With r2SCAN, we obtain for the Sr-Sc-Pt compound SrSc2Pt3 (No. 123) a nearest neighbours (Sc–Pt) of 2.75 Å and a nearest neighbours (Sr–Pt) of 3.27 Å. Calculations on titanium tantalum indium carbide (Ti4Ta2In3C3) (No. 15) with r2SCAN yield a nearest neighbours (Ti–C) of 2.12 Å, a nearest neighbours (Ta–C) of 2.13 Å and a nearest neighbours (Ti–In) of 3.00 Å. With r2SCAN, we obtain for the Y-Rh-Ga compound Y4RhGa3 (No. 25) a nearest neighbours (Rh–Ga) of 2.59 Å, a nearest neighbours (Ga–Ga) of 2.60 Å, a nearest neighbours (Y–Rh) of 2.94 Å and a nearest neighbours (Y–Ga) of 3.02 Å. With r2SCAN, we obtain for RbRhSeS (No. 160) a nearest neighbours (Rh–S) of 2.46 Å, a nearest neighbours (Rh–Se) of 2.51 Å and a nearest neighbours (Rb–S) of 3.19 Å. Calculations on Hg2Pt3O8 (R-3m) with r2SCAN yield a nearest neighbours (Pt–O) of 2.02 Å and a nearest neighbours (Hg–O) of 2.31 Å. With r2SCAN, we obtain for Pd4Pt15Ag (P4/mmm) a nearest neighbours (Pd–Pt) of 2.78 Å, a nearest neighbours (Pt–Ag) of 2.78 Å and a nearest neighbours (Pt–Pt) of 2.78 Å. With r2SCAN+rVV10, we obtain for thallium silver lead bromide (Tl2AgPbBr5) (No. 36) a nearest neighbours (Ag–Br) of 2.61 Å, a nearest neighbours (Pb–Br) of 3.02 Å and a nearest neighbours (Tl–Br) of 3.24 Å. With r2SCAN, we obtain for the Ba-Ni-Sn compound BaNiSn2 (No. 63) a nearest neighbours (Ni–Sn) of 2.58 Å and a nearest neighbours (Ba–Sn) of 3.54 Å. With r2SCAN, we obtain for the Y-Zn compound Y2Zn3 (No. 43) a nearest neighbours (Zn–Zn) of 2.55 Å and a nearest neighbours (Y–Zn) of 3.00 Å. Calculations on MgZn3Ga (P21/m) with r2SCAN yield a nearest neighbours (Zn–Zn) of 2.50 Å, a nearest neighbours (Zn–Ga) of 2.56 Å and a nearest neighbours (Mg–Zn) of 2.80 Å. Calculations on bismuth gold oxide (BiAuO3) (No. 62) with r2SCAN+rVV10 yield a nearest neighbours (Au–O) of 1.99 Å and a nearest neighbours (Bi–O) of 2.33 Å. Calculations on OsBrCl3 (No. 14) with r2SCAN+rVV10 yield a nearest neighbours (Os–Cl) of 2.25 Å and a nearest neighbours (Os–Br) of 2.40 Å. With r2SCAN+rVV10, we obtain for radium yttrium bromide (RaYBr5) (No. 15) a nearest neighbours (Y–Br) of 2.85 Å and a nearest neighbours (Ra–Br) of 3.40 Å. Calculations on the Hf-Ni-Cu compound HfNiCu (No. 63) with r2SCAN yield a nearest neighbours (Cu–Cu) of 2.48 Å, a nearest neighbours (Ni–Cu) of 2.50 Å and a nearest neighbours (Hf–Ni) of 2.63 Å. With r2SCAN+rVV10, we obtain for cesium yttrium neptunium sulfide (Cs4YNp3S8) (No. 166) a nearest neighbours (Y–S) of 2.78 Å, a nearest neighbours (Np–S) of 2.82 Å and a nearest neighbours (Cs–S) of 3.47 Å. Calculations on francium gadolinium molybdenum oxide (FrGdMo2O8) (No. 164) with r2SCAN+U yield a nearest neighbours (Mo–O) of 1.72 Å, a nearest neighbours (Gd–O) of 2.28 Å and a nearest neighbours (Fr–O) of 3.36 Å. Calculations on ScMgGa3 (Cmcm) with r2SCAN yield a nearest neighbours (Ga–Ga) of 2.45 Å, a nearest neighbours (Mg–Ga) of 2.78 Å and a nearest neighbours (Sc–Ga) of 2.96 Å. With r2SCAN, we obtain for barium magnesium silver germanide (Ba2Mg3AgGe4) (No. 115) a nearest neighbours (Mg–Ge) of 2.70 Å, a nearest neighbours (Ag–Ge) of 2.75 Å and a nearest neighbours (Ba–Ge) of 3.55 Å. With r2SCAN, we obtain for La6C2NSe3 (No. 12) a nearest neighbours (La–N) of 2.71 Å, a nearest neighbours (La–C) of 2.73 Å and a nearest neighbours (La–Se) of 3.08 Å. Calculations on La2Ag4Al5 (Fmmm) with r2SCAN yield a nearest neighbours (Ag–Al) of 2.61 Å and a nearest neighbours (La–Ag) of 3.20 Å. Calculations on the Ca-Au-Zn compound Ca2Au3Zn5 (No. 115) with r2SCAN yield a nearest neighbours (Au–Zn) of 2.53 Å, a nearest neighbours (Zn–Zn) of 2.55 Å, a nearest neighbours (Au–Au) of 2.77 Å and a nearest neighbours (Ca–Au) of 3.08 Å. With r2SCAN+rVV10, we obtain for Rb2CeNpS4 (P2/m) a nearest neighbours (Np–S) of 2.84 Å, a nearest neighbours (Ce–S) of 2.87 Å and a nearest neighbours (Rb–S) of 3.33 Å. Calculations on La2VAgN (P4/mmm) with r2SCAN yield a nearest neighbours (V–N) of 1.94 Å, a nearest neighbours (La–N) of 2.67 Å and a nearest neighbours (La–Ag) of 3.30 Å. With r2SCAN, we obtain for cerium cobalt silicide (Ce2CoSi3) (No. 191) a nearest neighbours (Co–Si) of 2.26 Å and a nearest neighbours (Ce–Si) of 3.11 Å. Calculations on lanthanum ruthenium rhodium boride (LaRuRhB2) (No. 22) with r2SCAN yield a nearest neighbours (Ru–B) of 2.08 Å, a nearest neighbours (Rh–B) of 2.12 Å and a nearest neighbours (La–B) of 2.94 Å. Calculations on the Cu-Al compound CuAl (No. 62) with r2SCAN yield a nearest neighbours (Cu–Al) of 2.49 Å. With r2SCAN, we obtain for the Ti-Mn-Al compound Ti4Mn5Al (No. 123) a nearest neighbours (Ti–Mn) of 2.60 Å and a nearest neighbours (Mn–Al) of 2.62 Å. Calculations on the Sr-Ag-Zn compound SrAg2Zn9 (No. 166) with r2SCAN yield a nearest neighbours (Zn–Zn) of 2.49 Å, a nearest neighbours (Ag–Zn) of 2.93 Å and a nearest neighbours (Sr–Zn) of 3.02 Å. Calculations on Li2AcRhH8 (P-3m1) with r2SCAN yield a nearest neighbours (Rh–H) of 1.64 Å, a nearest neighbours (Li–H) of 2.11 Å and a nearest neighbours (Ac–H) of 2.65 Å. With r2SCAN, we obtain for cerium thorium nitride (CeTh2N4) (No. 55) a nearest neighbours (Th–N) of 2.33 Å and a nearest neighbours (Ce–N) of 2.40 Å. With r2SCAN, we obtain for the Ti-Pt compound TiPt2 (No. 71) a nearest neighbours (Ti–Pt) of 2.72 Å. With r2SCAN+rVV10, we obtain for C26H34O8 (No. 1) a nearest neighbours (H–O) of 0.97 Å, a nearest neighbours (C–H) of 1.08 Å, a nearest neighbours (C–O) of 1.20 Å and a nearest neighbours (C–C) of 1.33 Å.